Computed values

| Compound | Symmetry | Theory | Hole mass (harmonic mean over directions) [m_e] | Shear modulus (Hill average) [GPa] | Young's modulus (Hill average) [GPa] | Poisson's ratio (Hill average) | Longitudinal speed of sound in a polycrystal [km/s] |
|---|---|---|---|---|---|---|---|
| PbSiS2Se2 | C2 | DFT (r2SCAN) | 0.597 | 9.94 | 24.85 | 0.251 | 2.596 |